We ran r2SCAN on BiGaO3 [Pmc21] (remark: signs depend on the cell's orientation) and found that its ions' part of the Pockels coefficient (r51) is 12.5 pm/V, its ions' part of the Pockels coefficient (r33) is 7.55 pm/V, its ions' part of the Pockels coefficient (r42) is 1.84 pm/V, its ions' part of the Pockels coefficient (r23) is 1.18 pm/V and its ions' part of the Pockels coefficient (r13) is 1.74 pm/V.
We ran r2SCAN on GaIrS [Pmn21] (remark: signs depend on the cell's orientation) and found that its ions' part of the Pockels coefficient (r33) is 0.58 pm/V, its ions' part of the Pockels coefficient (r51) is 1.26 pm/V, its ions' part of the Pockels coefficient (r13) is 0.33 pm/V, its ions' part of the Pockels coefficient (r23) is 0.87 pm/V and its ions' part of the Pockels coefficient (r42) is 0.57 pm/V.
We ran r2SCAN on K2TiF6 [P63mc] (remark: signs depend on the cell's orientation) and found that its ions' part of the Pockels coefficient (r13) is -0.56 pm/V, its ions' part of the Pockels coefficient (r51) is 0.29 pm/V and its ions' part of the Pockels coefficient (r33) is -0.17 pm/V.
When Tl3PO4 [P63] is calculated with r2SCAN (remark: signs depend on the cell's orientation), the ions' part of the Pockels coefficient (r33) is 6.21 pm/V, the ions' part of the Pockels coefficient (r51) is -0.61 pm/V, the ions' part of the Pockels coefficient (r13) is 0.19 pm/V and the ions' part of the Pockels coefficient (r41) is -0.23 pm/V.
We ran r2SCAN and r2SCAN+rVV10 on LaGaSe₂ [No. 6] (remark: signs depend on the cell's orientation) and found that its ions' part of the Pockels coefficient (r11) is 5.07 pm/V, its ions' part of the Pockels coefficient (r33) is 3.98 pm/V, its ions' part of the Pockels coefficient (r62) is 4.27 pm/V, its ions' part of the Pockels coefficient (r21) is 1.88 pm/V, its ions' part of the Pockels coefficient (r13) is -0.89 pm/V and its ions' part of the Pockels coefficient (r23) is -0.38 pm/V.
When BaSb [No. 187] is calculated with r2SCAN and r2SCAN+rVV10 (remark: signs depend on the cell's orientation), the ions' part of the Pockels coefficient (r22) is 0.13 pm/V.
We ran r2SCAN on ZrW₂O₈ [No. 31] (remark: signs depend on the cell's orientation) and found that its ions' part of the Pockels coefficient (r33) is 1.95 pm/V, its ions' part of the Pockels coefficient (r23) is 2.33 pm/V, its ions' part of the Pockels coefficient (r42) is 1.46 pm/V, its ions' part of the Pockels coefficient (r13) is 0.68 pm/V and its ions' part of the Pockels coefficient (r51) is 0.53 pm/V.
When BeCN₂ [No. 119] is calculated with r2SCAN (remark: signs depend on the cell's orientation), the ions' part of the Pockels coefficient (r13) is -0.13 pm/V and the ions' part of the Pockels coefficient (r51) is -0.62 pm/V.
When stillwellite-type PrGeBO₅ [No. 144] is calculated with r2SCAN (remark: signs depend on the cell's orientation), the ions' part of the Pockels coefficient (r22) is -0.20 pm/V, the ions' part of the Pockels coefficient (r51) is -0.17 pm/V, the ions' part of the Pockels coefficient (r33) is 0.00 pm/V, the ions' part of the Pockels coefficient (r11) is 0.08 pm/V, the ions' part of the Pockels coefficient (r41) is -0.25 pm/V and the ions' part of the Pockels coefficient (r13) is 0.06 pm/V.
We ran r2SCAN on ZnSe [R3m] (remark: signs depend on the cell's orientation) and found that its ions' part of the Pockels coefficient (r33) is -0.27 pm/V, its ions' part of the Pockels coefficient (r13) is 0.16 pm/V, its ions' part of the Pockels coefficient (r51) is 0.15 pm/V and its ions' part of the Pockels coefficient (r22) is 0.06 pm/V.
We ran r2SCAN on Pb₃ZrTi₂O₉ [No. 8] (remark: signs depend on the cell's orientation) and found that its ions' part of the Pockels coefficient (r13) is -26.7 pm/V, its ions' part of the Pockels coefficient (r62) is 21.7 pm/V, its ions' part of the Pockels coefficient (r33) is 18.8 pm/V, its ions' part of the Pockels coefficient (r11) is 16.1 pm/V, its ions' part of the Pockels coefficient (r53) is 17.1 pm/V and its ions' part of the Pockels coefficient (r42) is 12.0 pm/V.
When InAlTe₃ [No. 9] is calculated with r2SCAN and r2SCAN+rVV10 (remark: signs depend on the cell's orientation), the ions' part of the Pockels coefficient (r33) is 6.11 pm/V, the ions' part of the Pockels coefficient (r11) is -0.48 pm/V, the ions' part of the Pockels coefficient (r62) is 0.83 pm/V, the ions' part of the Pockels coefficient (r21) is 0.64 pm/V, the ions' part of the Pockels coefficient (r23) is -0.98 pm/V and the ions' part of the Pockels coefficient (r42) is -1.20 pm/V.
When MgAl₂Se₄ [No. 82] is calculated with r2SCAN and r2SCAN+rVV10 (remark: signs depend on the cell's orientation), the ions' part of the Pockels coefficient (r41) is -0.03 pm/V, the ions' part of the Pockels coefficient (r63) is 0.23 pm/V, the ions' part of the Pockels coefficient (r13) is -0.02 pm/V and the ions' part of the Pockels coefficient (r51) is -0.13 pm/V.
When orthorhombic BaNb₂O₆ [No. 20] is calculated with r2SCAN (remark: signs depend on the cell's orientation), the ions' part of the Pockels coefficient (r63) is -12.2 pm/V, the ions' part of the Pockels coefficient (r52) is -2.16 pm/V and the ions' part of the Pockels coefficient (r41) is 0.05 pm/V.
We ran r2SCAN and r2SCAN+rVV10 on Ba₄As₂S [No. 122] (remark: signs depend on the cell's orientation) and found that its ions' part of the Pockels coefficient (r63) is -0.76 pm/V and its ions' part of the Pockels coefficient (r41) is -0.80 pm/V.
We ran r2SCAN on Ag₂Cu₂TiS₄ [No. 121] (remark: signs depend on the cell's orientation) and found that its ions' part of the Pockels coefficient (r63) is 0.71 pm/V and its ions' part of the Pockels coefficient (r41) is 2.06 pm/V.
We ran r2SCAN and r2SCAN+rVV10 on CsHoSiS₄ [No. 19] (remark: signs depend on the cell's orientation) and found that its ions' part of the Pockels coefficient (r52) is 0.54 pm/V, its ions' part of the Pockels coefficient (r63) is 0.16 pm/V and its ions' part of the Pockels coefficient (r41) is 0.08 pm/V.
We ran r2SCAN and r2SCAN+rVV10 on Cu₃TaTe₃S [No. 160] (remark: signs depend on the cell's orientation) and found that its ions' part of the Pockels coefficient (r22) is 0.23 pm/V, its ions' part of the Pockels coefficient (r33) is -0.25 pm/V, its ions' part of the Pockels coefficient (r51) is 0.02 pm/V and its ions' part of the Pockels coefficient (r13) is 0.35 pm/V.
When CsMoO₃(IO₃) [No. 33] is calculated with r2SCAN (remark: signs depend on the cell's orientation), the ions' part of the Pockels coefficient (r33) is 31.8 pm/V, the ions' part of the Pockels coefficient (r42) is 2.99 pm/V, the ions' part of the Pockels coefficient (r23) is 1.67 pm/V, the ions' part of the Pockels coefficient (r51) is 2.00 pm/V and the ions' part of the Pockels coefficient (r13) is 0.28 pm/V.
When Mg₃CrN₄ [No. 31] is calculated with r2SCAN (remark: signs depend on the cell's orientation), the ions' part of the Pockels coefficient (r23) is 0.29 pm/V, the ions' part of the Pockels coefficient (r33) is -0.99 pm/V, the ions' part of the Pockels coefficient (r42) is 0.34 pm/V, the ions' part of the Pockels coefficient (r13) is 0.03 pm/V and the ions' part of the Pockels coefficient (r51) is 0.20 pm/V.
When TeO₂ [No. 43] is calculated with r2SCAN (remark: signs depend on the cell's orientation), the ions' part of the Pockels coefficient (r42) is -5.41 pm/V, the ions' part of the Pockels coefficient (r51) is -4.56 pm/V, the ions' part of the Pockels coefficient (r33) is -2.83 pm/V, the ions' part of the Pockels coefficient (r13) is -1.51 pm/V and the ions' part of the Pockels coefficient (r23) is -1.06 pm/V.
When Cu₄ZrSe₄ [No. 121] is calculated with r2SCAN (remark: signs depend on the cell's orientation), the ions' part of the Pockels coefficient (r63) is -0.76 pm/V and the ions' part of the Pockels coefficient (r41) is -0.95 pm/V.
When C₂H₆N₄O₄PRb [No. 43] is calculated with r2SCAN and r2SCAN+rVV10 (remark: signs depend on the cell's orientation), the ions' part of the Pockels coefficient (r42) is 0.85 pm/V, the ions' part of the Pockels coefficient (r51) is -0.75 pm/V, the ions' part of the Pockels coefficient (r13) is -0.78 pm/V, the ions' part of the Pockels coefficient (r23) is 0.14 pm/V and the ions' part of the Pockels coefficient (r33) is -0.05 pm/V.
When Al₂CTe [No. 122] is calculated with r2SCAN (remark: signs depend on the cell's orientation), the ions' part of the Pockels coefficient (r41) is -0.58 pm/V and the ions' part of the Pockels coefficient (r63) is -0.50 pm/V.